Simulation summary

When the reaction B-O + HBr → B-Br + H-O of one molecule with one B-O bond in borophosphosilicate glass with three B and two P to 14 Si (modelled as Si28B6P4O75) (at one 1.38 Å bond picked for a low transition state, with the attacked B bonded to 3 O, and the leaving O to 1 B and 1 Si at an angle of 127° to the bond) is calculated with r²SCAN+rVV10 (remark: the glass is a bond-switching model), the ZPE correction to the energy of the reactant complex (relative to the isolated molecule and pristine glass) is 0.05 eV, the ZPE of the transition state minus that of the free gas and the empty glass is 0.04 eV and the reaction-energy zero-point correction ΔZPE (free gas and pristine glass as reference) is 0.12 eV.
When a free-standing (100) slab of antipolar orthorhombic (Pbca) Hf0.5Zr0.5O2 with 6 cation layers (hkl relative to a 10.0 Å × 5.2 Å × 5.1 Å cell, alternating Hf and Zr cation planes, each surface covered with 1 NH3 per 27 Å² cell) is calculated with r²SCAN+rVV10 (remark: not checked against measurements; the bare film is only metastable), the adsorption energy per NH3 relative to the bare film (negative if favorable) is -1.669 eV.